## Zr2Ir (I4/mcm)
PBEsol results
shear modulus G: 31 GPa
Young's modulus: 85 GPa

## orthorhombic Sc1 Si3 (Cmcm, #63)
r2SCAN results
shear modulus G: 74 GPa
Young's modulus: 176 GPa

## CuAu-ordered InGaSb$_2$
r2SCAN+rVV10 results
shear modulus G: 27 GPa
Young's modulus: 69 GPa

## PtSnSe (P213)
r2SCAN results
shear modulus G: 61 GPa
Young's modulus: 156 GPa

## orthorhombic Al1 Mo1 O7 V1 (Pnma, #62)
r2SCAN+U results
shear modulus G: 41 GPa
Young's modulus: 106 GPa

## rhombohedral C5 Mo1 Zr4 (R$\bar{3}$m, #166)
PBEsol results
shear modulus G: 178 GPa
Young's modulus: 434 GPa

## orthorhombic Al1 B4 Cr2 V1 (Pmmm, #47)
PBEsol results
shear modulus G: 210 GPa
Young's modulus: 496 GPa

## monoclinic Nb2 Ru1 Ta3 (C2/m, #12)
r2SCAN results
shear modulus G: 81 GPa
Young's modulus: 216 GPa

## CdAs2 (I4122)
r2SCAN results
shear modulus G: 22 GPa
Young's modulus: 56 GPa

## tetragonal Al6 Ba1 Pt1 (P4/mmm, #123)
r2SCAN results
shear modulus G: 50 GPa
Young's modulus: 124 GPa

## orthorhombic Ni6 Ta1 Zr1 (Pmma, #51)
r2SCAN results
shear modulus G: 90 GPa
Young's modulus: 237 GPa

## NdBi2O4Cl (P4/mmm)
r2SCAN results
shear modulus G: 35 GPa
Young's modulus: 90 GPa

## La2ReO5 (I4/m)
PBEsol results
shear modulus G: 59 GPa
Young's modulus: 157 GPa

## cubic C1 Si1 Ti3 (Pm$\bar{3}$m, #221)
r2SCAN results
shear modulus G: 41.3 GPa
Young's modulus: 115 GPa

## triclinic Ca4 Fe1 Ge7 O28 Zr4 (P1, #1)
r2SCAN results
shear modulus G: 47 GPa
Young's modulus: 124 GPa

## TiMnIr2 (Fm-3m)
r2SCAN results
shear modulus G: 105 GPa
Young's modulus: 274 GPa

## tetragonal Bi1 In1 Sn2 (I$\bar{4}$2d, #122)
PBEsol results
shear modulus G: 14 GPa
Young's modulus: 37 GPa

## tetragonal Nb8 Rh1 (I4/mmm, #139)
r2SCAN results
shear modulus G: 55 GPa
Young's modulus: 150 GPa

## Mg7Ga (P-6m2)
r2SCAN results
shear modulus G: 21 GPa
Young's modulus: 55 GPa

## orthorhombic La3 Zn11 (Immm, #71)
r2SCAN+rVV10 results
shear modulus G: 33 GPa
Young's modulus: 87 GPa

## tetragonal Ag1 As1 Cu2 Te4 (I$\bar{4}$2m, #121)
r2SCAN+rVV10 results
shear modulus G: 19 GPa
Young's modulus: 51 GPa

## InMo3Te3 (P63/m)
r2SCAN results
shear modulus G: 21 GPa
Young's modulus: 53 GPa

## cubic Ba1 O3 Sc1 (Pm$\bar{3}$m, #221)
PBEsol results
shear modulus G: 54 GPa
Young's modulus: 143 GPa

## rhombohedral N2 Y3 (R$\bar{3}$m, #166)
r2SCAN results
shear modulus G: 49 GPa
Young's modulus: 126 GPa